Computed values

At the HSE06 level, SrRuGe3 (space group I4mm) shows an average DOS within approximately ±0.4 eV of the Fermi level of 0.456 states/eV per atom. According to PBEsol, Al₉Pd₂Ba (space group P6/mmm) has an average DOS within approximately ±0.4 eV of the Fermi level of 0.360 states/eV per atom. At the HSE06 level, PdMoV₂ (space group P4/nmm) (remark: doubtful: the average over energy may be far from the value at the Fermi level itself, and can even change the other way) shows an average DOS within approximately ±0.4 eV of the Fermi level of 0.534 states/eV per atom. According to rVV10, a N substitutional on C (N_C) (site 2 of 8) in WSi₇C₈ (space group Pm) (1 in 16) has an average DOS within approximately ±0.4 eV of the Fermi level of 0.175 states/eV per atom.